Computed values

According to DFT (r2SCAN), the 99Ru Mössbauer spectrum of Ta3Ru4 in Pnma has an average isomer shift relative to Ru metal of -0.07 mm/s.
According to DFT (r2SCAN), orthorhombic CaLaMg<sub>4</sub> in Imm2, No. 44 has a volume of 29.8 Å3/atom.
At the DFT (r2SCAN) level, tetragonal Sc<sub>2</sub>MgTi in P4/mmm, No. 123 shows a maximum ρλ over the transport axes of 60.9 ×10⁻¹⁶ Ω m².
At the r2SCAN+rVV10 level, orthorhombic BaPtBiSb in Cmcm, No. 63 shows a 5p orbital population per Ba atom (occupied states) of 6.0, a centroid of the occupied Ba 5p PDOS (E<sub>F</sub> = 0) of -13.99 eV, a 5d orbital population per Pt atom (occupied states) of 9.1, a centroid of the occupied Pt 5d PDOS (E<sub>F</sub> = 0) of -3.65 eV, a 6s orbital population per Bi atom (occupied states) of 1.8 and a centroid of the occupied Bi 6s PDOS (E<sub>F</sub> = 0) of -11.05 eV.